Calculated properties

Within DFT (r2SCAN), InP in F-43m (in compression along [100], other stresses relaxed) is found to have a distance between the In-P neighbours that the load stretches most (at 22% compressive strain) of 2.552 Å, a distance between the In-P neighbours that the load stretches most (at 24% compressive strain) of 2.555 Å, a distance between the In-P neighbours that the load stretches most (at 26% compressive strain) of 2.559 Å, a distance between the In-P neighbours that the load stretches most (at 28% compressive strain) of 2.563 Å and a distance between the In-P neighbours that the load stretches most (at 30% compressive strain) of 2.568 Å.